First-principles data

Formula	Symmetry	Method	Remark	Result
sodium selenide (111)/BaMg2Bi2(0001) junction	-	r²SCAN+rVV10 with HSE06 band edges	-	valence offset (film less substrate) -2.54 eV
indium sulfide (001) covered by magnesium sulfide (100)	-	r²SCAN+rVV10	-	work of separation 1.00 J/m²; shortest distance across 2.55 Å; interface dipole -0.588 eV
hafnium disilicide (001) covered by ruthenium dioxide (110), fit 2	-	r²SCAN+rVV10	-	work of separation 3.29 J/m²; shortest distance across 1.60 Å; contact potential 1.15 eV
calcium fluoride (110)/bismuth oxyselenide (103) junction, fit 3	-	r²SCAN+rVV10 with HSE06 band edges	-	valence offset (film less substrate) -4.28 eV; conduction offset (film less substrate) 4.27 eV
palladium monotelluride (10-10)/barium zirconate (110) Schottky contact	-	r²SCAN+rVV10 with HSE06 band edges	this method failed a lab check: a barrier's change between two metals on one substrate	electron barrier 3.12 eV; hole barrier 1.56 eV
tin dioxide (110) covered by SiGe(110)	-	r²SCAN+rVV10	-	work of separation 2.30 J/m²; shortest distance across 1.68 Å; interface dipole -0.834 eV
hafnium(0001)–hafnium oxide (101) (tetragonal zirconia structure) interface	-	r²SCAN+rVV10	-	spacing 1.19 Å
Hf6CuSn2	P-62m	r²SCAN+rVV10	-	density 12.24 g/cm³; energy above competing phases -9 meV/atom; cohesive energy 6.03 eV/atom; states at Fermi level 0.69 per eV per atom
titanium dioxide (112) (I4_1/amd)/silver zinc tin sulfide (001) junction	-	r²SCAN+rVV10 with HSE06 band edges	-	valence offset (film less substrate) -2.84 eV; conduction offset (film less substrate) -0.574 eV
tellurium(10-10) covered by barium fluoride (110)	-	r²SCAN+rVV10	-	work of separation 0.378 J/m²; shortest distance across 2.99 Å; interface dipole -1.13 eV
C3Ga3Hf4Lu2	Cmcm, No. 63	r2SCAN	-	net moment 0.00 μB/atom
P63/mmc Os(0001) on Fd-3m Ge(111), fit 2	-	r²SCAN+rVV10	this method failed a lab check: work of separation	work of separation 2.82 J/m²
vertical bismuth tellurochloride/phosphorene heterostructure of monolayers	-	HSE06 with r²SCAN's spin-orbit shift	unreliable, as it has next to no gap	calculated lower sheet's gap 1.55 eV
Sc6Cd2N	Fm-3m	r2SCAN	-	energy of formation -0.67 eV/atom
argon(111)/BeO2H2(001) junction	-	r²SCAN+rVV10 with HSE06 band edges	-	valence offset (film less substrate) -2.31 eV; conduction offset (film less substrate) 0.494 eV
Pm-3m TbZn(110) on F-43m BP(110)	-	r²SCAN+rVV10 with HSE06 band edges	this method failed a lab check: a barrier's change between two metals on one substrate; 4f levels left out	electron barrier 1.31 eV; hole barrier 0.637 eV
Sr3Sn2O7(100) covered by aluminum(100)	-	r²SCAN+rVV10	-	shortest distance across 1.85 Å; interface dipole 3.39 eV
Tl(0001) on MoN(0001) (δ-MoN structure)	-	r²SCAN+rVV10	-	work of separation 1.45 J/m²; work of adhesion (at most twice the metal's surface energy) 0.938 J/m²; contact angle 0 degrees; spacing 1.88 Å
hexagonal niobium nitride (10-11)/cubic zinc sulfide (110) Schottky contact	-	r²SCAN+rVV10 with HSE06 band edges	this method failed a lab check: a barrier's change between two metals on one substrate	electron barrier 0.932 eV; hole barrier 2.47 eV
I4/mmm In(101) on Pnma SrSnO3(010), fit 3	-	r²SCAN+rVV10	-	shortest distance across 2.20 Å; interface dipole 0.284 eV
cadmium chloride (0001) covered by ruthenium(0001), fit 2	-	r²SCAN+rVV10	-	shortest distance across 2.51 Å; interface dipole 0.551 eV
Ba2ZrS4(001) covered by potassium fluoride (100)	-	r²SCAN+rVV10	-	work of separation 0.359 J/m²; shortest distance across 2.65 Å; interface dipole -1.53 eV
Pt in the Cu matrix	-	r2SCAN	-	slope of the stacking-fault energy 1.49 mJ/m² per at.%; stacking-fault energy of the pure metal 51.1 mJ/m²; volume added per dissolved atom 4.86 Å³
ordered Hg0.5Cd0.5S	Pna2_1, No. 33	r²SCAN+rVV10	-	shear modulus 14 GPa; Young's modulus 40 GPa